PBE run on ordered TlCl0.5Br0.5 (space group P4mm) finished: hole effective mass m_h* harmonically averaged over directions = 0.459 m0
PBE+D3(BJ) run on SiO2 (silicon(IV) oxide) (space group P6_222), +3% uniaxial strain along [0001], other dimensions held (remark: doubtful) finished: hole effective mass m_h* harmonically averaged over directions = 2.498 m0
PBE+rVV10L run on Ca2ZrHfO6 (space group Fm-3m) finished: hole effective mass m_h* harmonically averaged over directions = 1.268 m0
PBEsol+D3(BJ)-ATM run on fluorite thorium(IV) oxide, +2% biaxial strain in the (001) plane finished: hole effective mass m_h* harmonically averaged over directions = 1.251 m0, elastic strain energy = 14.54 meV per atom, mean in-plane stress σ_∥ (positive = tensile) = 8.086 GPa
r²SCAN run on Ta2NbSbO10 (space group Pmm2) finished: hole effective mass m_h* harmonically averaged over directions = 1.790 m0
PBEsol run on ordered Ga0.5Al0.5N (space group P3m1) finished: hole effective mass m_h* harmonically averaged over directions = 0.605 m0
r²SCAN run on K2PdBr4 (dipotassium tetrabromopalladate) (space group P4/mmm) (remark: doubtful) finished: hole effective mass m_h* harmonically averaged over directions = 3.568 m0
vdW-DF-cx run on Bi2CoFeO6 (space group R3) (remark: doubtful: the gap is so narrow that the bands may be inverted) finished: hole effective mass m_h* harmonically averaged over directions = 0.871 m0